Computed values

nickel phosphorus triselenide (NiPSe3) in C2/m; r2SCAN+rVV10; ρ_calc: 5.05 g/cm^3; energy relative to competing phases: -41 meV per atom; E_coh: 3.59 eV atom⁻¹
CaB2C14 in Cmm2; r2SCAN; ρ_calc: 1.99 g/cm^3; E_coh: 7.21 eV atom⁻¹
Po5Te4I in R-3m; r2SCAN+rVV10; ρ_calc: 7.91 g/cm^3; E_coh: 2.37 eV atom⁻¹; total density of states (TDOS) at EF: 0.719 per eV per atom
Y5Sb4Se in I4/m; r2SCAN; ρ_calc: 5.84 g/cm^3; energy relative to competing phases: 0 meV per atom; E_coh: 4.87 eV atom⁻¹; total density of states (TDOS) at EF: 0.21 per eV per atom
Li6RhH8 in Fm-3m; PBEsol; ρ_calc: 2.00 g/cm^3; energy relative to competing phases: 14 meV per atom; total density of states (TDOS) at EF: 0.09 per eV per atom
LaPr6Pd in P-6m2; r2SCAN; ρ_calc: 6.43 g/cm^3; energy relative to competing phases: 82 meV per atom; total density of states (TDOS) at EF: 1.06 per eV per atom
CrRh3O6 in Pc; r2SCAN; ρ_calc: 7.61 g/cm^3; energy relative to competing phases: 28 meV per atom; E_coh: 4.94 eV atom⁻¹
SrB4S7 in Pmn2_1; r2SCAN; ρ_calc: 3.04 g/cm^3; energy relative to competing phases: 15 meV per atom; E_coh: 4.77 eV atom⁻¹
Dy4HfMo3O14 in R-3; r2SCAN+U; ρ_calc: 8.09 g/cm^3; energy relative to competing phases: 11 meV per atom
BaAu6In4 in P-6; r2SCAN; ρ_calc: 11.97 g/cm^3; energy relative to competing phases: 34 meV per atom; E_coh: 3.34 eV atom⁻¹; total density of states (TDOS) at EF: 0.44 per eV per atom
Na2BaCaTa4O12 in Immm; PBEsol; ρ_calc: 7.65 g/cm^3; total density of states (TDOS) at EF: 0.18 per eV per atom
CoNi5Si2 in P4/mmm; r2SCAN; ρ_calc: 8.14 g/cm^3; energy relative to competing phases: 26 meV per atom; E_coh: 5.06 eV atom⁻¹; total density of states (TDOS) at EF: 0.29 per eV per atom
La5CuGeS4 in R3m; r2SCAN; ρ_calc: 5.86 g/cm^3; energy relative to competing phases: 4 meV per atom; E_coh: 5.55 eV atom⁻¹; total density of states (TDOS) at EF: 0.48 per eV per atom
TiSn6O8 in F-43m; r2SCAN; ρ_calc: 4.87 g/cm^3; energy relative to competing phases: 69 meV per atom; E_coh: 4.85 eV atom⁻¹
KInAs4 in Pnma; r2SCAN; ρ_calc: 4.47 g/cm^3; E_coh: 2.81 eV atom⁻¹
LaRh3B2 in P6/mmm; r2SCAN; ρ_calc: 9.52 g/cm^3; energy relative to competing phases: 20 meV per atom; E_coh: 6.16 eV atom⁻¹; total density of states (TDOS) at EF: 0.49 per eV per atom
Cu3WO6 in Pa-3; r2SCAN+U; ρ_calc: 6.64 g/cm^3; energy relative to competing phases: 21 meV per atom [expt.: density = 6620 kg/m³]
BaIr2Be2 in Fddd; r2SCAN; ρ_calc: 10.05 g/cm^3; energy relative to competing phases: 132 meV per atom; E_coh: 5.14 eV atom⁻¹; total density of states (TDOS) at EF: 0.27 per eV per atom
Fe3PdAs8 in P2/m; r2SCAN; ρ_calc: 7.50 g/cm^3; energy relative to competing phases: 8 meV per atom; E_coh: 3.60 eV atom⁻¹; total density of states (TDOS) at EF: 0.22 per eV per atom
TiMo3N4 in Fmm2; r2SCAN; ρ_calc: 8.21 g/cm^3; E_coh: 5.95 eV atom⁻¹; total density of states (TDOS) at EF: 0.376 per eV per atom
La2Pd11Ga3Th4O10 in P4mm; r2SCAN; ρ_calc: 9.70 g/cm^3; energy relative to competing phases: 84 meV per atom; E_coh: 6.07 eV atom⁻¹; total density of states (TDOS) at EF: 0.21 per eV per atom
MgHf2N3 in P-3m1; r2SCAN; ρ_calc: 10.35 g/cm^3; energy relative to competing phases: 38 meV per atom; E_coh: 6.54 eV atom⁻¹; total density of states (TDOS) at EF: 0.16 per eV per atom
La5CuCd2 in I4/mcm; PBEsol; ρ_calc: 7.09 g/cm^3; energy relative to competing phases: 68 meV per atom; total density of states (TDOS) at EF: 1.40 per eV per atom
BaHgGeS4 in Ama2; r2SCAN+rVV10; ρ_calc: 4.83 g/cm^3; E_coh: 3.81 eV atom⁻¹
GaGeSe in P3m1; r2SCAN+D4; ρ_calc: 5.09 g/cm^3; energy relative to competing phases: 7 meV per atom
Ba6ThO8 in Fm-3m; r2SCAN; ρ_calc: 5.93 g/cm^3; energy relative to competing phases: 32 meV per atom; E_coh: 5.75 eV atom⁻¹
Nb7VC8 in Fm-3m; r2SCAN; ρ_calc: 7.50 g/cm^3; energy relative to competing phases: 36 meV per atom; E_coh: 7.52 eV atom⁻¹; total density of states (TDOS) at EF: 0.34 per eV per atom
ZnMn3O7 in P6_3; r2SCAN; ρ_calc: 4.96 g/cm^3; energy relative to competing phases: 42 meV per atom; E_coh: 4.74 eV atom⁻¹
AlCrP2O2N4 in Pmc2_1; r2SCAN; ρ_calc: 4.18 g/cm^3; energy relative to competing phases: 0 meV per atom; E_coh: 5.25 eV atom⁻¹
Ca2FeOsO6 in P2_1/m; r2SCAN+U; ρ_calc: 6.15 g/cm^3; energy relative to competing phases: 21 meV per atom
NiPd3O8 in P4_332; r2SCAN; ρ_calc: 5.71 g/cm^3; energy relative to competing phases: 28 meV per atom; E_coh: 3.84 eV atom⁻¹
Cu7MgGe8O24 in P2/m; PBEsol; ρ_calc: 4.81 g/cm^3; energy relative to competing phases: 79 meV per atom